First-principles data

Formula	Space group	Theory	Calculated band gap E_g [eV]
AlGeS3	P-31m, no. 162	r²SCAN+D3(BJ)	1.95